SrSbAsO₆ [P312, no. 149], Asᵢ×, 27-atom cell, from the pure elements / r2SCAN+rVV10 / defect formation energy 4.60 eV
MoVB₂ [Pmc2₁, no. 26] / SevenNet-0 (machine-learned potential) / volume 9.8 Å³/atom
Sr₄Al₂Ge₂BiAs [Pm, no. 6] / DFT-LDA (remark: doubtful: it includes the strain energy of another functional's geometry) / energy of formation -0.57 eV/atom
SnCuBa [P6₃/mmc, no. 194], Au(Cu), 1 in 8 / DFT (PBEsol) / density of states within about 0.4 eV of the Fermi level 0.736 states/eV per atom